[SG4] UBC (space group No. 63), (100) surface plane, 3.6 Å film: work function φ = 3.00 eV
[r²SCAN] Pd3NiSb8 (space group No. 148), (0001) surface plane, 7.4 Å film: work function φ = 4.64 eV
[BEEF-vdW] Ti2IrRh (space group No. 63), (001) surface plane, 6.4 Å film: work function φ = 4.57 eV
[HSE] TiSe (space group No. 187), (11-20) surface plane, 10.1 Å film: work function φ = 3.64 eV